We ran MACE-MPA-0 (machine-learned potential) on La2CuMg in P4/mmm and found that its E_f is -0.12 eV/atom. We ran GGA-PBE on Zn2Cd3MgO6 in P3m1 (P3m1 atomic arrangement with 12% mixed pairs) and found that its volume is 14.6 Å³/atom. When ThRu2Ge2 in I4/mmm is calculated with PBEsol+SOC, the N(E) within ~0.2 eV of EF is 0.496 states/eV per atom. We ran revPBE on NbFeBa2O6 in P4/mmm and found that its total magnetic moment per atom is 0.43 μ_B/atom.